At the r2SCAN+rVV10 level, rhombohedral Mo2CrSe2S4 in No. 160 shows a volume of 19 Å³/atom. At the r2SCAN+U level, trigonal RhMnTeO6 in No. 163 (remark: without LO-TO splitting) shows a top optical phonon of 652 cm-1. At the r²SCAN level, rhombohedral GaLiGeO4 in No. 148 (at 300 K) shows a frequency below which heat is carried (50%) of 49 cm-1 and a frequency below which heat is carried (90%) of 132 cm-1. At the HSE06 + SOC level, CB electrons in trigonal SnTl2F6 in No. 164 shows a Seebeck coefficient at 600 K (doping 1e+18 per cm³) of -575 μV/K, a Seebeck coefficient at 600 K (doping 1e+19 per cm³) of -378 μV/K, a Seebeck coefficient at 600 K (doping 1e+20 per cm³) of -191 μV/K and a Seebeck coefficient at 600 K (doping 1e+21 per cm³) of -63 μV/K. At the r²SCAN level, Ba5(BO3)3Cl in C2221 (remark: signs depend on the cell's orientation) shows an ions' part of the Pockels coefficient (r63) of -0.38 pm/V, an ions' part of the Pockels coefficient (r52) of -0.19 pm/V and an ions' part of the Pockels coefficient (r41) of -0.28 pm/V. At the r²SCAN level, ScPO4·2H2O in P21/c shows a highest polar longitudinal frequency of 3568 cm-1. At the r²SCAN level, triclinic PZT 75/25 (Pb4Zr3TiO12) in No. 1 (remark: signs depend on the cell's orientation) shows a piezoelectric stress coefficient (e31) of -2.94 C/m², a piezoelectric stress coefficient (e32) of 1.60 C/m², a piezoelectric stress coefficient (e33) of -3.23 C/m², a piezoelectric stress coefficient (e34) of 4.99 C/m², a piezoelectric stress coefficient (e35) of -0.09 C/m² and a piezoelectric stress coefficient (e36) of 0.27 C/m². At the r2SCAN + SOC level, trigonal mercury(II) oxide (HgO) in No. 154 shows a undoped carriers of each sign (900 K) of 2.9e+16 per cm³. According to r²SCAN, hexagonal MnNa6S4 in No. 186 has a mean phonon frequency (Na) of 157 cm-1, a mean phonon frequency (Mn) of 176 cm-1 and a mean phonon frequency (S) of 194 cm-1. According to r2SCAN + SOC, CB electrons in rhombohedral CuK5Sb2 in No. 166 has a Seebeck coefficient at 600 K (doping 1e+18 per cm³) of -454 μV/K, a Seebeck coefficient at 600 K (doping 1e+19 per cm³) of -273 μV/K, a Seebeck coefficient at 600 K (doping 1e+20 per cm³) of -171 μV/K and a Seebeck coefficient at 600 K (doping 1e+21 per cm³) of -83 μV/K. According to r²SCAN, SiS2-type beryllium bromide has a Frohlich binding (hole) of 137 meV and a Frohlich binding (electron) of 56 meV. According to r2SCAN+U, orthorhombic VMgO3 in No. 63 (at 600 K) has a cubic forces at classical thermal displacements percent of harmonic of 21, a four phonon percent of heat carrying phonons scattering of 34 and a tunnelling percent of conductivity of 10.